Simulation summary

With DFT (r2SCAN), we obtain for Y2Mn5B4 (Fmmm) a DOS at the Fermi level of 0.41 per eV per atom.
Calculations on Rh₂Sc₃Si₃ (Cmcm) with DFT (r2SCAN) yield a DOS at the Fermi level of 0.45 per eV per atom.
With DFT (r2SCAN), we obtain for Au₆CuPd₅ (Cmmm) a DOS at the Fermi level of 0.29 per eV per atom.
With DFT (r2SCAN), we obtain for CaGe₂PtRh (I4̄m2) a DOS at the Fermi level of 0.51 per eV per atom.